First-principles data

We ran SevenNet-0 (machine-learned potential) on PtNiMo$_2$ [Pmm2, orthorhombic] (1:1 superlattice) and found that its heat of formation is -0.3 eV per atom.

We ran PBEsol on Fe2Pt2NiAuCu2 [P-4m2] (1 + 1 superlattice) and found that its heat of formation is -0.1 eV per atom.